Computed values

Tl2Ni2TeO6 in C2/m | r²SCAN+U | m_e* 0.64 m_0
La5O10Te2Cl3 in C2/m | DFT-r2SCAN | m_e* 1.50 m_0
germanium diiodide in P6_3mc | r²SCAN+rVV10 | m_e* 0.35 m_0
CuSrSF in P4/nmm | DFT-r2SCAN | m_e* 0.37 m_0
Ca3PbF2 in Cmcm | DFT-r2SCAN | m_e* 0.47 m_0
PuScNa2Te4 in P2/m | r²SCAN+rVV10 | m_e* 8.70 m_0
Cd4CsAs3 in P4/mmm | r²SCAN+rVV10 | m_e* 0.16 m_0
C8H18Cd2Cl4N2O6 in P2_1/c | r²SCAN+rVV10 | m_e* 1.10 m_0
Rb2LiVSe4 in Fddd | r²SCAN+rVV10 | m_e* 1.90 m_0
KH2SeI in Pmma | r²SCAN+rVV10 | m_e* 0.41 m_0
C16H39NaO6Si3 in R3 | r²SCAN+rVV10 | m_e* 1.30 m_0
Al2MgSe2S2 in R-3m | r²SCAN+rVV10 | m_e* 0.43 m_0
Mg(HF)2(AsF6)2 in P-1 | r²SCAN+rVV10 | m_e* 0.97 m_0
KYZnCl6 in P-31c | r²SCAN+rVV10 | m_e* 1.70 m_0
CrFrTe2 in R3m | r²SCAN+rVV10 | m_e* 1.20 m_0
InRb4Br5 in I4 | r²SCAN+rVV10 | m_e* 0.62 m_0